Computed values

Task: estimate the rev-vdW-DF2//r²SCAN+rVV10 result for hydroxylated monoclinic ZrO₂(001), with 7.5 bridging OH per nm², after replacing 5.6 OH per nm² by Br (1.07 nm² cell).
Answer: shift of the vacuum level from the unmodified surface (against the potential deep in the slab) 1.40 eV

Q: What does HSE06//r²SCAN+rVV10 give for rearranged hydroxylated h-La₂O₃(0001) (OH-terminated) + 5.0 adsorbed HF/nm² (1.20 nm² cell) (remark: a rebuilt layer, which a real surface needn't reach)?
A: The shift of the vacuum level from the unmodified surface (against the potential deep in the slab) is 0.89 eV.

Task: estimate the rev-vdW-DF2//r²SCAN+rVV10 result for initially bare α-quartz SiO2(0001), closed by siloxane bridges, after adsorbing 4.9 HF per nm² (1.44 nm² cell) (remark: a rebuilt layer, which a real surface needn't reach).
Answer: shift of the vacuum level from the unmodified surface (against the potential deep in the slab) -0.03 eV

Task: estimate the RPBE//r²SCAN+rVV10 result for initially clean β-Si₃N₄(10-10) with 4.5 N/nm² replaced by Br (3 Br per N) (1.32 nm² cell) (remark: a rebuilt layer, which a real surface needn't reach).
Answer: shift of the vacuum level from the unmodified surface (against the potential deep in the slab) -0.06 eV

Task: estimate the HSE06//r²SCAN+rVV10 result for fluorinated anatase TiO2(101), with 5.2 terminal F and 5.2 bridging F per nm², after adsorbing 1.7 HF per nm² (1.16 nm² cell) (remark: a rebuilt layer, which a real surface needn't reach).
Answer: shift of the vacuum level from the unmodified surface (against the potential deep in the slab) -0.90 eV

Task: estimate the HSE06//r²SCAN+rVV10 result for an otherwise bare amorphous HfO₂ slab carrying 7.5 adsorbed HCl per nm² (1.20 nm² cell) (remark: a rebuilt layer, which a real surface needn't reach; one patch of a glass that a learned potential made).
Answer: shift of the vacuum level from the unmodified surface (against the potential deep in the slab) 1.26 eV

Q: What does RPBE//r²SCAN+rVV10 give for pristine rutile GeO₂(110) after substitution of 2 Br for each of 3.7 O/nm² (1.07 nm² cell) (remark: a rebuilt layer, which a real surface needn't reach; sensitive to the slab's thickness; this coverage is unstable against its neighbours, or a lower structure was missed)?
A: The shift of the vacuum level from the unmodified surface (against the potential deep in the slab) is 0.08 eV.

Task: estimate the r²SCAN+rVV10 result for Ge(111), H-capped at every top Ge atom, with Cl in place of 0.8 H per nm² (1.25 nm² cell) (remark: this method missed its lab check on level shifts).
Answer: shift of the vacuum level from the unmodified surface (against the potential deep in the slab) 0.31 eV

Task: estimate the rev-vdW-DF2//r²SCAN+rVV10 result for initially bare monoclinic WO3(001), after replacing 0.9 O per nm² by 2 Cl each (1.08 nm² cell).
Answer: shift of the vacuum level from the unmodified surface (against the potential deep in the slab) 0.26 eV

Q: What does r²SCAN+rVV10 give for HF-covered 4H-SiC(11-20) (11.2 HF per nm², starting from the bare surface) (1.07 nm² cell) (remark: a rebuilt layer, which a real surface needn't reach; this method missed its lab check on level shifts)?
A: The shift of the vacuum level from the unmodified surface (against the potential deep in the slab) is 0.84 eV.

Task: estimate the rev-vdW-DF2//r²SCAN+rVV10 result for bixbyite-type Y₂O₃(111) prehydroxylated with 3.1 OH/nm² in bridge sites, after uptake of 4.1 HCl/nm² (1.94 nm² cell) (remark: a rebuilt layer, which a real surface needn't reach).
Answer: shift of the vacuum level from the unmodified surface (against the potential deep in the slab) 0.95 eV

Q: What does RPBE//r²SCAN+rVV10 give for tetragonal SrTiO₃(001) with a SrO top layer, initially bare, after 7.4 HCl per nm² are adsorbed (1.21 nm² cell) (remark: a rebuilt layer, which a real surface needn't reach)?
A: The shift of the vacuum level from the unmodified surface (against the potential deep in the slab) is 2.89 eV.

Q: What does RPBE//r²SCAN+rVV10 give for GaN(10-10) terminated by one OH per top Ga and one H per top N, loaded with 1.0 HCl/nm² (0.99 nm² cell) (remark: a rebuilt layer, which a real surface needn't reach)?
A: The shift of the vacuum level from the unmodified surface (against the potential deep in the slab) is 0.04 eV.

Q: What does r²SCAN+rVV10 give for initially clean amorphous Al₂O₃ with 5.4 O atoms per nm² each replaced by 2 F (1.11 nm² cell) (remark: a rebuilt layer, which a real surface needn't reach; one patch of a glass that a learned potential made; the slab may be too thin)?
A: The shift of the vacuum level from the unmodified surface (against the potential deep in the slab) is 1.69 eV.

Q: What does HSE06//r²SCAN+rVV10 give for diamond(111), with one H on each top C atom, after replacing 18.3 H per nm² by Cl (0.88 nm² cell) (remark: a rebuilt layer, which a real surface needn't reach; r2SCAN+rVV10 missed its lab check on level shifts)?
A: The shift of the vacuum level from the unmodified surface (against the potential deep in the slab) is 2.98 eV.

Task: estimate the rev-vdW-DF2//r²SCAN+rVV10 result for AlN(0001) with every outermost Al singly capped (OH:H₂O = 3:1), after adsorptive uptake of 6.0 HCl nm⁻² (1.00 nm² cell) (remark: a rebuilt layer, which a real surface needn't reach; the polar slab has an unscreened field; the starting surface has a lower form).
Answer: shift of the vacuum level from the unmodified surface (against the potential deep in the slab) 1.20 eV

Q: What does r²SCAN+rVV10 give for HCl/GaAs(110) (8.9 molecules nm⁻² adsorbed on the clean surface) (1.35 nm² cell) (remark: a rebuilt layer, which a real surface needn't reach; this method missed its lab check on level shifts)?
A: The shift of the vacuum level from the unmodified surface (against the potential deep in the slab) is 0.31 eV.

Q: What does HSE06//r²SCAN+rVV10 give for initially bare Si(111), with adatoms and rest atoms (2×2), after adsorbing 5.2 I per nm² (1.53 nm² cell) (remark: a rebuilt layer, which a real surface needn't reach; r2SCAN+rVV10 missed its lab check on level shifts)?
A: The shift of the vacuum level from the unmodified surface (against the potential deep in the slab) is 0.34 eV.